Calculated properties

[GGA-PBEsol] CuCr2S4 (space group I41/amd), -2% biaxial strain in the (001) plane: magnetic moment per atom = 0.7 μB/atom [measured: unstrained CuCr2S4 (normal spinel, Fd-3m): saturation moment per atom = 0.654 μB]